Computed values

formula  symmetry  case  method  enthalpy of formation [eV/atom]  experiment
lanthanum erbium scandium oxide (LaErSc<sub>2</sub>O<sub>6</sub>)  Pmc2<sub>1</sub>  -  DFT (r2SCAN)  -3.85  -
intermetallic MgVRu<sub>2</sub>  Fm-3m  -  DFT (r2SCAN)  -0.21  -
aluminum niobium oxide (Al<sub>2</sub>Nb<sub>6</sub>O<sub>11</sub>)  P-3m1  -  hybrid DFT (HSE06)  -2.61  -
FeGeMgO<sub>12</sub>P<sub>3</sub>  R3c  -  r2SCAN+U  -2.38  -
zinc tin selenide (ZnSnSe<sub>3</sub>)  I-42d  -  r2SCAN+rVV10  -0.56  -
platinum bismuth antimonide (Pt<sub>2</sub>Bi<sub>3</sub>Sb)  R-3  -  DFT (r2SCAN)  -0.31  -
intermetallic Pd<sub>3</sub>Zn<sub>2</sub>  Cmmm  -  DFT (r2SCAN)  -0.50  -
tin tungsten oxide (SnW<sub>2</sub>O<sub>6</sub>)  P4<sub>2</sub>/mnm  -  r2SCAN+U  -1.97  -
bismuth titanium oxide (Bi<sub>2</sub>Ti<sub>2</sub>O<sub>7</sub>)  P2<sub>1</sub>2<sub>1</sub>2<sub>1</sub>  -  r2SCANh  -2.41  -
2H-S<sub>2</sub>Sn  P-3m1  -  DFT (r2SCAN)  -0.49  formation enthalpy -167 kJ/mol (298 K)
Li<sub>6</sub>SbTe<sub>2</sub>  P-3m1  -  r2SCAN+D4  -0.93  -
Ag<sub>6</sub>Al<sub>4</sub>Ge<sub>2</sub>O<sub>12</sub>Sr  C2/m  -  DFT (r2SCAN)  -2.06  -
titanium vanadium carbide (TiV<sub>4</sub>C)  P4/nmm  -  DFT (r2SCAN)  -0.34  -
NaSbSe<sub>2</sub>  Fd-3m  -  DFT (r2SCAN)  -0.72  -
Cu<sub>3</sub>Ge<sub>4</sub>O<sub>12</sub>Sr  Im-3  -  r2SCAN+U  -1.72  -
Ti4SiC2O  P63/mmc  -  DFT (r2SCAN)  -1.43  -
mercury arsenide (Hg<sub>3</sub>As<sub>2</sub>)  Ia-3  spin-unpolarized  r2SCAN+rVV10  0.15  -
bismuth rhenium oxide (BiRe<sub>2</sub>O<sub>6</sub>)  C2/c  -  DFT (r2SCAN)  -1.61  -
magnesium nitride (Mg<sub>3</sub>N<sub>2</sub>)  C2/m  -  DFT (r2SCAN)  -0.81  Mg3N2 (cubic, Ia-3): formation enthalpy -461.5 kJ/mol (298 K)
Th<sub>4</sub>CHS  Imma  -  DFT (r2SCAN)  -0.73  -
intermetallic Rb<sub>2</sub>InAlSn<sub>4</sub>  P2<sub>1</sub>  -  DFT (r2SCAN)  -0.19  -
AlO<sub>4</sub>Sb  I4<sub>1</sub>md  -  hybrid DFT (HSE06)  -2.15  -
zinc-blende InSb  F-43m  -  DFT (r2SCAN)  -0.25  formation enthalpy -30.5 kJ/mol (cubic, 298 K)
zinc-blende AlN  -  -  DFT (r2SCAN)  -1.61  AlN (hexagonal, P63mc): formation enthalpy -318 kJ/mol (298 K)